Simulation summary

Within r²SCAN, Cu8Se (space group I4/mmm) is found to have an atomic volume of 12 Å³ per atom.